A surface Zn atom (bonded to 3 O, and to Cl of the adsorbate; 1.7 Å below the adsorbate-free surface's top heavy atom) beside intact adsorbed AlCl3 on clean a-InGaZnO₄ slab (coverage 0.86 × 10¹⁴ cm⁻²) was studied in HSE06 ΔSCF on r2SCAN+rVV10 geometries (remark: its lab check passed, but had no case like this; one small patch, and a learned potential made the glass), where its Zn 2p3/2 CLS relative to the substrate component equals 0.53 eV.
The point defect Si_Zr in m-zirconium dioxide (total spin moment of 1 μB in the +1 charge state and 0 μB in the 0 charge state, with a metastable structure in the 0 charge state) was studied in HISS (remark: it has rearranged away from the named sites), where its configuration coordinate displacement ΔQ for the +1/0 transition equals 2.87 amu^½ Å and its maximum atomic displacement between charge states +1 and 0 equals 0.20 Å.
Within PBEsol ΔSCF on r2SCAN+rVV10 geometries, a Hf atom (in H2HfI2N; bonded to N and 2 I, and to 2 O of the surface) of the adsorbed product of the step O-HfI3* + NH3 → O-HfI2(NH2)* + HI (earlier: HfI4 binds at O-H and loses I as HI) on α-cristobalite SiO₂(101) surface with 4.9 single silanol groups per nm² (coverage 0.61 × 10¹⁴ cm⁻²) (remark: its lab check passed, but had no case like this; its calibration, in a metal, may not carry over; the product may have lower forms; less sure for a transition metal in a compound) is found to have a Hf 4f7/2 BE (vs. E_vac of the adsorbate-free surface, one-point calibration to experiment) of 22.35 eV.
N interstitial at the (111) ISF in cubic iridium (Ir) (Fm3̄m) was studied in PBEsol on r2SCAN geometries (remark: not checked against measurements), where its segregation energy at the lowest-energy site in the fault (negative = bound) equals -0.065 eV.
The reaction HfCl4 → HfCl3* + Cl* on amorphous Al₂O₃ with 7.2 OH/nm² (cell footprint 1.11 nm²) was studied in r2SCAN+rVV10 (remark: one patch of a glass that a learned potential made; other bonds change too; the product is barely a minimum; the slab has a lower form), where its length of the new Hf-O bond in the product equals 2.28 Å and its length of the new Cl-Al bond in the product equals 2.14 Å.
CHCC(C)CC(a) → CCCC(a) + CHC(a) on the ruthenium (101̄1) surface was studied in harmonic transition-state theory on r2SCAN+rVV10//rev-vdW-DF2 (remark: the same calculation in rev-vdW-DF2 missed its lab check on barriers), where its log10(kf/s⁻¹) at 200 °C equals 3.1, its log10(kf/s⁻¹) at 300 °C equals 4.9, its log10(kf/s⁻¹) at 400 °C equals 6.2 and its base-10 logarithm of the per-site reverse rate constant in s⁻¹ at 300 °C and unit coverages equals -0.5.
Within PBEsol on HSE06 geometries, Si_In–Oᵢ in cubic indium(III) oxide (charge 0, spin 1/2, on the In site with 6 O at a mean 2.19 Å, about C1 symmetry, nucleus: Si with 4 O at 1.62 to 1.68 Å, part of the defect, 3.49 Å from the atom with the most spin) (remark: this charge is never the stable one; the isotropic part lacks core polarization) is found to have an A_iso(²⁹Si) of -9.23 MHz and a ²⁹Si dipolar hyperfine coupling T (A∥ = a_iso + 2T) of -3.74 MHz.
Within LAK on r2SCAN geometries, an O atom (bonded to 2 In and 2 Zn; 2.99 Å from the defect) at an O vacancy (charge +2; the missing O was bonded to 1 In, 1 Ga and 2 Zn; nearest metals Ga at 2.0 Å, Zn at 2.1 Å, Zn at 2.6 Å, In at 2.7 Å and Zn at 3.2 Å) in amorphous In-Ga-Zn oxide (In:Ga:Zn = 1:1:4) (remark: such values missed their lab check; a learned potential made the glass; includes a lasting rearrangement of the glass) is found to have a ¹⁷O C_Q of 3.67 MHz.